| Crystal | Space group | Case | Method | Result |
|---|---|---|---|---|
| tetragonal BaMgPt2Sn | I-4m2, tetragonal | - | DFT-r2SCAN | ΔEf -0.85 eV/atom |
| RbMnScTe3 | Cmcm | - | r²SCAN+rVV10 | V/N 32.1 Å³ per atom |
| monoclinic CaMn8O16 | Pc, monoclinic | - | r²SCAN+U | V/N 10.8 Å³ per atom |
| monoclinic PbSn5Br12 | C2/m, monoclinic | - | r²SCAN+rVV10 | average QTAIM atomic volume of Pb 25.1 Å3; average QTAIM atomic volume of Sn 23.7 Å3; average QTAIM atomic volume of Br 38.6 Å3 |
| orthorhombic RbTl2VCl5 | Immm, orthorhombic | - | r²SCAN+U+rVV10 | mean V spin magnetic moment including the spin polarization it induces 3 Bohr magnetons |
| monoclinic CaAgNiF6 | C2/c, monoclinic | - | r²SCAN+U | first-order pressure coefficient of the electronic gap -36.1 meV/GPa; calculated band gap volume deformation potential 2.15 eV; calculated dE_g^dir/d ln V 2.24 eV; log-log slope of magnetic moment versus volume 0.06; hydrostatic bulk modulus 59.6 GPa |
| Mg2CuGe2 | C2/m | - | DFT-r2SCAN | average QTAIM atomic volume of Mg 6.6 Å3; average QTAIM atomic volume of Cu 17.8 Å3; average QTAIM atomic volume of Ge 28.4 Å3 |
| triclinic Ag2CuPO4 | P1, triclinic | - | GW (G₀W₀@r²SCAN) | calculated energy band gap 1.54 eV |
| tetragonal CuMg31O32 | P4/mmm, tetragonal | - | r²SCAN+U | magnetic moment 0.02 μ_B/atom |
| trigonal CaOs2O6 | P-31m, trigonal | 189Os Mössbauer effect | DFT-r2SCAN | δ(Os) relative to the ¹⁸⁹Ir source -0.07 mm/s |
| ZrRhZnIn | F-43m | - | DFT-r2SCAN | average QTAIM atomic volume of Zr 14.2 Å3; average QTAIM atomic volume of Rh 21.5 Å3; average QTAIM atomic volume of Zn 15.2 Å3; average QTAIM atomic volume of In 18.0 Å3 |
| La7Rh2Te2 | Cm | - | DFT-r2SCAN | magnetic moment 0.02 μ_B/atom |
| monoclinic GaZr5S8 | C2/m, monoclinic | - | DFT-r2SCAN | imaginary dielectric function ε2 (interband only) at 3 eV 6.2; imaginary dielectric function ε2 (interband only) at 5 eV 6.6 |
| SrCa2MgNi | P4/mmm | - | DFT-r2SCAN | Ca quadrupolar coupling constant CQ (absolute value) 3.24 MHz; highest-frequency Ca NQR line 0.694 MHz; electric field gradient (EFG) Vzz at magnesium nuclei -2.67 ×10²¹ V/m²; EFG asymmetry (Mg) 0.00; Mg quadrupolar coupling constant CQ (absolute value) 12.9 MHz; highest-frequency Mg NQR line 3.86 MHz |
| Nb3S4 | C2/m | - | DFT-r2SCAN | Nb–S nearest-neighbor distance 2.45 Å |
| rhombohedral YRuPd2Ga4 | R-3m, rhombohedral | - | DFT-r2SCAN | number of 4s electrons per gallium atom in filled states 1.1; Ga 4s-band center vs. EF (occupied states) -7.17 eV; number of 4p electrons per gallium atom in filled states 2.1; Ga 4p-band center vs. EF (occupied states) -3.71 eV |
| monoclinic K2SrNpCl8 | P2/m, monoclinic | - | r²SCAN+rVV10 | V/N 28.2 Å³ per atom |
| tetragonal TlBa5I4 | I4/m, tetragonal | - | r²SCAN+rVV10 | V/N 43.6 Å³ per atom |
| monoclinic Zr8Co2Ru | C2/m, monoclinic | - | DFT-r2SCAN | number of 4d electrons per zirconium atom in filled states 3.1; Zr 4d-band center vs. EF (occupied states) -1.91 eV; number of 3d electrons per cobalt atom in filled states 7.9; Co 3d-band center vs. EF (occupied states) -1.98 eV; number of 4d electrons per ruthenium atom in filled states 7.4; Ru 4d-band center vs. EF (occupied states) -2.61 eV |
| tetragonal TaFe2Al5 | I4/mmm, tetragonal | - | DFT-r2SCAN | DOS(EF) 0.36 per eV per atom |
| monoclinic NaLiV2O6 | C2/c, monoclinic | - | DFT-r2SCAN | electron effective mass m* 4.10 m0 |
| Ti6Ir2In | C2/m | - | DFT-r2SCAN | DOS(EF) 0.69 per eV per atom |
| Cu5ZnGa2 | P4/mmm | - | DFT-r2SCAN | shortest Cu–Cu bond length 2.52 Å; Cu–Ga nearest-neighbor distance 2.52 Å; Cu–Zn nearest-neighbor distance 2.54 Å |
| rhombohedral NaZr2AsTe2 | R-3m, rhombohedral | - | r²SCAN+rVV10 | real part of the dielectric function at 633 nm 10; imaginary part of the relative permittivity at 633 nm 8.6 |